Within r²SCAN, (111) cleavage with Ti replacing Rh atoms at the fracture plane in metallic rhodium (Fm-3m) (1 Ti per 4 primitive in-plane unit cells (planar density 4.0 × 10¹⁴ cm⁻²), electrically neutral cell, fracture plane between layers initially 2.19 Å apart) (remark: this method missed its lab check; r2SCAN probably overstates the clean faces' magnetism) is found to have a change in the relaxed work of separation per Ti atom (its segregation energy from the crystal to the new surface, negative if it embrittles) of 0.35 eV and a relative change in the relaxed work of separation (from the pure crystal's) of 4.9 %.

Within RPBE on rescaled r2SCAN geometries, cleavage through a sheet of Ti on Ir sites in the (111) plane of Ir (Fm-3m) (3.91 Ti per nm² or 1 per 4 primitive cells of the plane, neutral cell, cut between atomic planes 2.22 Å apart) (remark: the same calculation in r2SCAN missed its lab check) is found to have a change in the relaxed work of separation per Ti atom (its segregation energy from the crystal to the new surface, negative if it embrittles) of 0.44 eV and a relative change in the relaxed work of separation (from the pure crystal's) of 6.5 %.